formula  symmetry  case  functional  remark  result
Ru2CoPt4Cu  P4/mmm  -1.5% biaxial strain in the (001) plane  r2SCAN-L  -  near-Fermi-level density of states (DOS, window half-width ≈ 0.2 eV) 0.940 states/eV per atom; DOS spin polarization near E_F -17.54 %; largest on-site spin moment 1.977 Bohr magnetons
copper monoxide  Cmce  started as Cmce  rev-vdW-DF2  -  near-Fermi-level density of states (DOS, window half-width ≈ 0.2 eV) 0.764 states/eV per atom
LaRu2AsP  I4mm  -  WC  -  near-Fermi-level density of states (DOS, window half-width ≈ 0.2 eV) 0.511 states/eV per atom
Sc2InS  R-3m  -  HSE06  -  near-Fermi-level density of states (DOS, window half-width ≈ 0.2 eV) 0.384 states/eV per atom; mean Fermi velocity ⟨v_F⟩ 4.741 10⁵ m/s; shear modulus (VRH average) 49.10 GPa; isotropic Young's modulus in the Voigt–Reuss–Hill (VRH) scheme 122.8 GPa; C11 142.5 GPa; C12 32.16 GPa
ZrTaRu2  P4/mmm  -  SCAN+rVV10  -  near-Fermi-level density of states (DOS, window half-width ≈ 0.2 eV) 0.772 states/eV per atom; mean Fermi velocity ⟨v_F⟩ 3.653 10⁵ m/s
RbCd4P2Bi  R-3m  -  r2SCAN+rVV10  -  near-Fermi-level density of states (DOS, window half-width ≈ 0.2 eV) 0.097 states/eV per atom
LiHf3O6  Cm  -  PBEsol  -  near-Fermi-level density of states (DOS, window half-width ≈ 0.2 eV) 0.338 states/eV per atom
Ti4CrCu3  P4/mmm  -  MVS  -  near-Fermi-level density of states (DOS, window half-width ≈ 0.2 eV) 0.909 states/eV per atom; DOS spin polarization near E_F -11.10 %; largest on-site spin moment 1.562 Bohr magnetons
titanium(II) selenide  Pnma  -1.2% biaxial strain in the (001) plane  LAK  -  near-Fermi-level density of states (DOS, window half-width ≈ 0.2 eV) 0.490 states/eV per atom
Ca2PdCuP2  P-6m2  +2% biaxial strain in the (0001) plane, other dimensions held  LDA  -  near-Fermi-level density of states (DOS, window half-width ≈ 0.2 eV) 0.312 states/eV per atom; E_strain 13.16 meV/atom; average in-plane stress (σ_xx + σ_yy)/2 (tensile > 0) 5.449 GPa
BaRhIrSi2  I-4m2  -  PBEsol  -  near-Fermi-level density of states (DOS, window half-width ≈ 0.2 eV) 0.267 states/eV per atom
rhombohedral elemental bismuth  R-3m  +1.5% uniaxial strain along [11-20]  r2SCAN  doubtful: the k-mesh, or the interpolation on it, may be too coarse  near-Fermi-level density of states (DOS, window half-width ≈ 0.2 eV) 0.073 states/eV per atom